SrMgCr2O8 (P-3m1) | r2SCAN | mean atoms-in-molecules (AIM) charge on Sr: 1.71 e | mean atoms-in-molecules (AIM) charge on Mg: 1.78 e | mean atoms-in-molecules (AIM) charge on Cr: 2.21 e | mean atoms-in-molecules (AIM) charge on O: -0.99 e
tetragonal BaMg₂InSi (#107) | r2SCAN | lightness (L*): 75 | CIELAB a*: 2 | b* value: 2 | chroma (C*ab): 3
tetragonal MnCu₃ (#139) | r2SCAN | manganese 3d density of states at the Fermi energy per eV per manganese atom: 0.27 | copper 3d density of states at the Fermi energy per eV per copper atom: 0.066
ScZnGa (P-6m2) | r2SCAN | Zn quadrupolar coupling constant CQ (absolute value): 14.7 MHz | highest NQR transition frequency for Zn: 4.42 MHz | electric field gradient Vzz at Ga: 7.80 ×10²¹ V/m² | Ga quadrupolar asymmetry parameter ηQ: 0.00 | Ga quadrupolar coupling constant CQ (absolute value): 32.2 MHz | highest NQR transition frequency for Ga: 16.1 MHz
orthorhombic Fe₂ScO₂(BO₃) (#55) | r²SCAN+U | hole mass parallel to the c-axis: 2.0 m₀
KMoF4 (P-1) | r²SCAN+U | electron DOS effective mass: 3.5 m₀ | electron effective density of states (Nc) at 300 K: 1.7e+20 cm^-3 | gap to the next-higher conduction band in the same spin channel: 0.34 eV | hole effective mass mh*: 5.9 m₀ | mdh*: 12 m₀ | VB effective density of states at 300 K: 1e+21 cm^-3
rhombohedral ThZnPN (#166) | r2SCAN | number of 6d electrons per thorium atom in filled states: 2.0 | thorium 6d band centre (filled states only, valence band top at zero): -3.32 eV | number of 5f electrons per thorium atom in filled states: 0.6 | thorium 5f band centre (filled states only, valence band top at zero): -1.87 eV | number of 3d electrons per zinc atom in filled states: 10 | zinc 3d band centre (filled states only, valence band top at zero): -7.08 eV
hexagonal YPdP (#194) | r2SCAN | yttrium 4d density of states at the Fermi energy per eV per yttrium atom: 0.65 | palladium 4d density of states at the Fermi energy per eV per palladium atom: 0.078 | phosphorus 3p density of states at the Fermi energy per eV per phosphorus atom: 0.10
trigonal K₂LiCrBr₆ (#164) | r²SCAN+U+rVV10 shifted to the HSE06 gap | long-wavelength index of refraction: 1.87 | optical dielectric constant: 3.49 | RI at 589 nm: 1.94 | long-wavelength Δn: 0.010 | birefringence Δn at 589 nm: 0.017 | νd: 15
rhombohedral Y₈GaTe₄Se₃ (#166) | r²SCAN+rVV10 | ωp: 2.67 eV | r.m.s. Fermi speed: 4.91 ×10⁵ m/s | ρ0 × λ: 36.8 ×10⁻¹⁶ Ω m² | minimum plasma frequency: 2.03 eV | largest principal plasma frequency: 2.94 eV | best-axis ρλ: 31.2 ×10⁻¹⁶ Ω m²
trigonal Pd₂AuSn₂ (#156) | r2SCAN | average volume per atom: 20 Å³/atom
hexagonal HfIr₆Si₄ (#187) | r2SCAN | electric field gradient Vzz at Hf: -13.1 ×10²¹ V/m² | Hf quadrupolar asymmetry parameter ηQ: 0.00 | Hf quadrupolar coupling constant CQ (absolute value): 1065 MHz | highest NQR transition frequency for Hf: 228 MHz
La4Ge5Si2 (P2/m) | r2SCAN | ωp: 3.14 eV | r.m.s. Fermi speed: 4.53 ×10⁵ m/s | ρ0 × λ: 24.8 ×10⁻¹⁶ Ω m² | minimum plasma frequency: 2.52 eV | largest principal plasma frequency: 3.92 eV | best-axis ρλ: 17.0 ×10⁻¹⁶ Ω m²
monoclinic Ag₂PdF₄ (#14) | r2SCAN | Pugh's ductility index (B/G): 5.53 | longitudinal speed of sound: 3.29 km/s | shear-wave speed cs: 1.26 km/s | mean sound speed: 1.42 km/s | Debye temp.: 175 K | minimum lattice thermal conductivity: 0.55 W/(m·K)
tetragonal Ti₅WAl₂ (#139) | r2SCAN (remark: metallic, and in good metals electrons carry most of the heat) | Pugh's ductility index (B/G): 1.95 | longitudinal speed of sound: 6.12 km/s | shear-wave speed cs: 3.38 km/s | mean sound speed: 3.77 km/s | Debye temp.: 441 K | minimum lattice thermal conductivity: 1.1 W/(m·K)
Pd4AuSn (C2/m) | r2SCAN | number of 5p electrons per tin atom in filled states: 2.6 | band center ε_5p − EF of occupied Sn states: -4.20 eV
Ba3Ir2Ga4 (C2/m) | r2SCAN | R(450 nm): 47 % | R(550 nm): 45 % | R(633 nm): 45 % | R(650 nm): 45 %
monoclinic KPb₂LaSe₄ (#10) | r²SCAN+rVV10 | energy separation between the two highest valence bands: 0.60 eV
PdPt5Sn2 (Pbam) | r2SCAN | palladium 4d density of states at the Fermi energy per eV per palladium atom: 0.24 | platinum 5d density of states at the Fermi energy per eV per platinum atom: 0.36 | tin 5s density of states at the Fermi energy per eV per tin atom: 0.001 | tin 5p density of states at the Fermi energy per eV per tin atom: 0.067
cubic NiPdAuSn (#216) | r2SCAN | ε2^inter(0.5 eV): 11 | ε2^inter(0.75 eV): 3.3 | ε2^inter(1 eV): 3.7 | ε2^inter(1.25 eV): 10 | ε2^inter(1.5 eV): 10 | ε2^inter(2 eV): 12
monoclinic Li₃CeCl₇ (#8) | r²SCAN+rVV10 | ΔEf: -2.1 eV atom⁻¹
hexagonal BiSF (#194) | r2SCAN | average electron effective mass: 0.34 m₀
hexagonal Ti₅Sb₃ (#193) | r2SCAN | density of states at the Fermi energy including spin-orbit interaction: 0.68 per eV per atom
trigonal LaScPd₂Sn₂ (#164) | r2SCAN (remark: metallic, and in good metals electrons carry most of the heat) | Pugh's ductility index (B/G): 2.21 | longitudinal speed of sound: 4.37 km/s | shear-wave speed cs: 2.32 km/s | mean sound speed: 2.59 km/s | Debye temp.: 273 K | minimum lattice thermal conductivity: 0.63 W/(m·K)
rhombohedral SrAgIn₂ (#166) | r2SCAN | dip position in the reflection spectrum: 530 nm | reflectivity at the bottom of the spectral dip: 39 %
hexagonal Y₂Ru₃Si (#194) | r2SCAN | ΔEf: -0.5 eV atom⁻¹
orthorhombic Sc₂Mn₃Ge (#40) | r2SCAN | scandium 3d density of states at the Fermi energy per eV per scandium atom: 0.62 | manganese 3d density of states at the Fermi energy per eV per manganese atom: 0.59 | germanium 4s density of states at the Fermi energy per eV per germanium atom: 0.015 | germanium 4p density of states at the Fermi energy per eV per germanium atom: 0.11
monoclinic V₂Pd₃Pt₄ (#12) | r2SCAN | density of states at the Fermi energy including spin-orbit interaction: 0.86 per eV per atom
rhombohedral Cu₂HfBr₆ (#148) | HSE06 | calculated electronic band gap: 2.9 eV
orthorhombic La₃Pd₂Au₉ (#71) | r2SCAN | bare conduction-electron plasma energy Ep: 3.43 eV | minimum unscreened plasma energy over polarizations: 2.71 eV | lowest plasmon frequency: 23.24 eV | −Re(ε)/Im(ε) at a wavelength of 633 nm: 0.09 | absorptance averaged over the solar spectrum in the opaque limit: 42 % | visible light transmittance of a 10 nm film: 32 %
monoclinic RbTlZrS₃ (#11) | r²SCAN+SOC | energy separation of the spin-split valence bands: 0.00 meV | α (VB spin splitting): 0.00 eV Å | conduction-band spin splitting: 0.00 meV | spin-splitting coefficient α for conduction electrons: 0.00 eV Å
orthorhombic La₃AlC₃ (#51) | r²SCAN+rVV10 | NN C–C separation: 1.31 Å | minimum aluminum–carbon bond distance d_min: 2.02 Å | minimum lanthanum–carbon bond distance d_min: 2.53 Å